crystal	space group	method	electron density of states mass [m_e]	effective density of conduction states at 300 K [per cm³]	distance to the next conduction band of its spin [eV]	hole mass [m_e]	hole density of states mass [m_e]	effective density of valence states at 300 K [per cm³]
NpHfSe4	Imma, #74	r2SCAN+rVV10	8.1	5.8e+20	0.00	2.1	1.9	6.4e+19